First-principles data

crystal	case	method	remark	result
acetone adsorbed on bare Ir(111)	coverage 0.98 per nm², intact	rev-vdW-DF2	the same calculation in r2SCAN+rVV10 missed its lab check	adsorption energy (negative if bound) -0.73 eV
an adatom of Ga on free-standing monolayer GaSe	-	HSE06	not checked against measurements	binding energy of the free neutral atom to the sheet (positive if bound) 0.58 eV